Calculations on CuAlSn2O6 in R3, rhombohedral with rigid-ion Morse (force field) yield a polycrystalline shear modulus in the Voigt-Reuss-Hill approximation of 67.79 GPa, an isotropic Young's modulus in the Voigt–Reuss–Hill (VRH) scheme of 178.7 GPa, an elastic stiffness constant C11 of 310.7 GPa, an elastic stiffness constant C12 of 107.5 GPa, an elastic stiffness constant C13 of 86.21 GPa and an elastic stiffness constant C33 of 293.2 GPa.
With mBEEF, we obtain for TiCo2Pt in P4/mmm, tetragonal (-1.5% biaxial strain in the (001) plane) (remark: doubtful) a total magnetic moment per atom of 0.5 μB/atom.
Calculations on Hg3ZnSe2Te2 in Pmm2, orthorhombic with Stillinger-Weber (force field) yield a K0 of 50 GPa.
With GGA-PBEsol, we obtain for InScB2Sb4 in I-42m, tetragonal a density of states N(E) averaged over approximately EF ± 0.2 eV of 0.227 states/eV per atom.
With PET-OMat-S+D3(BJ) (machine-learned potential), we obtain for Ba4O3 in P-43m a mean atomic volume of 32 Å³ per atom.
Calculations on ordered TaSi0.5Ge1.5 in Cm, monoclinic (on the lattice of Mo2SiGe3) with GGA-PBEsol yield a resistivity ρ at 300 K of 8 μΩ·cm. Measurements on unstrained TaSi0.5Ge1.5 (alloy, P6222) find a resistivity of 46 μΩ cm (298 K).
Calculations on SrCaPt2Zn in Imm2 with PET-OMat-S (machine-learned potential) yield a polycrystalline shear modulus in the Voigt-Reuss-Hill approximation of 30.50 GPa, an isotropic Young's modulus in the Voigt–Reuss–Hill (VRH) scheme of 80.03 GPa, a Poisson's ratio νH in the Hill approximation of 0.312, a longitudinal sound velocity vl (polycrystalline) of 3.623 km s⁻¹, a transverse acoustic velocity vT in polycrystalline form of 1.894 km s⁻¹ and an elastic-constant Debye temperature TD of 222.5 K.
Calculations on In2Ga3N2As3 in Imm2, orthorhombic with MACE-MPA-0 (machine-learned potential) (remark: doubtful: it relaxed to a cell whose proportions differ from the given one's by over 8%) yield a polycrystalline shear modulus in the Voigt-Reuss-Hill approximation of 25.36 GPa, an isotropic Young's modulus in the Voigt–Reuss–Hill (VRH) scheme of 68.26 GPa, a Poisson's ratio νH in the Hill approximation of 0.346, a calculated Vickers hardness (empirical relation) of 3.829 GPa, a longitudinal sound velocity vl (polycrystalline) of 4.326 km s⁻¹ and a transverse acoustic velocity vT in polycrystalline form of 2.100 km s⁻¹.